regular Ge-Ge bond with added H near the GeO2/Ge(001) interface (model 2), located in Ge, interface 1 at a distance of 0.0 Å; DFT-r2SCAN (remark: one site in one model; the passivant doesn't stay bonded at the defect; this method missed its lab check); length of the O-H bond, charge +1 1.006 Å; harmonic O-H stretch wavenumber, charge state +1 2937 cm^-1; harmonic O-D bond-stretching wavenumber, charge state q = +1 2138 cm^-1
dangling bond on oxygen bridging two aluminum atoms, with hydrogen introduced, near the interface of an amorphous Al2O3 film on a single layer of WSe2, a-Al2O3 side of interface 1, d = 1.3 Å; r2SCAN+rVV10 (remark: one site in one model; this method missed its lab check); length of the O-H bond, charge 0 0.965 Å; harmonic O-H stretch wavenumber, charge state 0 3739 cm^-1; anharmonic O–H stretching frequency, charge state 0 3552 cm^-1; harmonic O-D bond-stretching wavenumber, charge state q = 0 2722 cm^-1; anharmonic ν(O-D), q = 0 2623 cm^-1
O vacancy with added H near the interface of orthorhombic HfO2(100) on amorphous SiO2, 0.7 Å from interface 1, on the orthorhombic HfO2 side; DFT-r2SCAN (remark: one site in one model; the passivant doesn't stay bonded at the defect; the defect moves or rebonds away from this site; its depth differs with its charge; this method missed its lab check); length of the O-H bond, charge +3 0.969 Å; harmonic O-H stretch wavenumber, charge state +3 3707 cm^-1; anharmonic O–H stretching frequency, charge state +3 3533 cm^-1; harmonic O-D bond-stretching wavenumber, charge state q = +3 2699 cm^-1; anharmonic ν(O-D), q = +3 2606 cm^-1
an O vacancy with added H near the interface of Al2O3 on GaN(0001), 2.7 Å into the amorphous Al2O3 from interface 1, the Ga face, (0001), of GaN against Al2O3; DFT-r2SCAN (remark: one site in one model; the passivant doesn't stay bonded at the defect; its depth differs with its charge; this method missed its lab check); length of the O-H bond, charge +3 0.968 Å; harmonic O-H stretch wavenumber, charge state +3 3716 cm^-1; anharmonic O–H stretching frequency, charge state +3 3541 cm^-1; harmonic O-D bond-stretching wavenumber, charge state q = +3 2705 cm^-1; anharmonic ν(O-D), q = +3 2612 cm^-1
O dangling bond (backed by one Si) with added H near the interface of amorphous SiO2 on monolayer MoS2, a-SiO2 side of interface 2, d = 2.4 Å; r2SCAN+rVV10 (remark: one site in one model; this method missed its lab check); length of the O-H bond, charge 0 0.960 Å; harmonic O-H stretch wavenumber, charge state 0 3864 cm^-1; anharmonic O–H stretching frequency, charge state 0 3702 cm^-1; harmonic O-D bond-stretching wavenumber, charge state q = 0 2813 cm^-1; anharmonic ν(O-D), q = 0 2726 cm^-1
Ga dangling bond (backed by two As and one O) with added OH near the interface of Al2O3 on Ga-terminated GaAs(001), in GaAs, 0.5 Å from the lower cation-terminated GaAs(001)/Al2O3 interface (no. 2); DFT-r2SCAN (remark: one site in one model; this method missed its lab check); length of the O-H bond, charge 0 0.967 Å; harmonic O-H stretch wavenumber, charge state 0 3715 cm^-1; anharmonic O–H stretching frequency, charge state 0 3531 cm^-1; harmonic O-D bond-stretching wavenumber, charge state q = 0 2705 cm^-1; anharmonic ν(O-D), q = 0 2607 cm^-1